Simulation summary

According to ωB97X-D3(BJ), gaseous Al(SiH3)Cl2 (name: dichloro(silyl)aluminium) has an aluminum–silicon distance of 2.417 Å, an aluminum–chlorine distance (centre to ligand) of 2.087 Å, a Cl-Al-Cl bond angle of 117 °, a minimum bond angle θ(Cl–Al–Si) of 121 ° and a largest Cl–Al–Si bond angle of 122 °. At the ωB97M-V/SMD//B3LYP-D4 level, the second intermediate in the aqueous cleavage of the Si-N bond of Si(NHSiH3)2F-NHSiH3 (a cluster model of silicon nitride) by water (helped by NH4⁺) (3 further explicit waters, etchant at 1 mol/L, associative path; at this point: adduct) shows a Wiberg index of the scissile Si–N bond to the leaving group of 0.51, a charge of the central Si in Knizia's intrinsic atomic orbital scheme of 1.79 e, an intrinsic atomic orbital (IAO) charge of the departing nitrogen of -0.93 e and a Si-O Wiberg bond order (new bond) of 0.44. At the DFT (r2SCAN) level, Ni substituting for Ru at the I1 intrinsic stacking fault on (0001) in elemental ruthenium [#194] shows a Bader charge on Ni at the site closest to the fault plane of 0.02 e, a nearest-neighbor distance of Ni on the site nearest the fault plane of 2.649 Å, a Bader charge of Ni far from the fault of 0.02 e, a shortest interatomic distance to Ni at a site far from the fault of 2.626 Å and a ΔV$_{rel}$ at a site remote from the fault plane of -2.4 Å³. At the HSE06 on r2SCAN+rVV10 geometries level, a free-standing (001) slab of monoclinic (P21/c) ZrO$_2$ with 6 cation layers (each surface carrying 4 added H$_2$O per 27 Å²) (remark: not checked against measurements; some molecules are loosely bound and turn easily; sensitive to the arrangement of H; the k-mesh can miss a band edge) shows an energy from the valence band maximum to the vacuum level (average of both surfaces) of 7.63 eV, an electron affinity χ (two-surface average) of 2.30 eV and a calculated band gap (counting any surface states) of 5.33 eV. At the HSE06 on r2SCAN geometries level, a Ga atom (neighbours O at 1.85, 1.86, 1.86 and 1.87 Å; nearest metal Ga at 3.11 Å; 1.67 Å from the defect) at an O vacancy (charge +1; the missing O was bonded to 2 Ga and 1 Zn; nearest metals Ga at 1.7 Å, Ga at 2.5 Å, Zn at 2.8 Å, Ga at 3.4 Å and Ga at 3.6 Å) in amorphous Ga-Zn-O with Ga:Zn = 5:1 (remark: not checked against measurements; a learned potential made the glass; it may ionize in a larger cell; this method's Ga and In couplings were 30 to 70% too small in two measured radicals; the isotropic part lacks core polarization; this form is never the stable one in HSE06) shows an a$_{iso}$ for ⁶⁹Ga of 240 MHz, a ⁶⁹Ga principal HFCC (smallest in magnitude) of 235 MHz, an intermediate-magnitude ⁶⁹Ga A-tensor principal component of 235 MHz and a ⁶⁹Ga hyperfine principal value (largest in magnitude) of 251 MHz. According to DFT-PBEsol, Ni on Al's site paired with one Al vacancy in NiAl [Pm-3m] (remark: not checked against measurements; its lowest form is Ni vacancy plus 2 × Ni on Al's site) has an E$_b$ (Ni vacancy and 2 × Ni on Al's site, positive means attraction) of 0.22 eV. At the PBE0-D3(BJ) level, the gas-phase reaction TaH(OMe)4 → Ta(OMe)3 + MeOH (remark: not checked against measurements) shows a ΔH$_{rxn}$ at 298 K of 249.8 kJ/mol and a reaction entropy at 298 K and 1 bar of 213 J/(mol K). According to DFT (r2SCAN), oxygen vacancy in 5:1:3 amorphous In-Ga-Zn oxide (In:Ga:Zn cation ratio) (mean over O[1In+2Ga] environments) (remark: a learned potential made the glass; not checked against measurements) has an energy referenced to the average over O sites, charge +2 of 0.54 eV.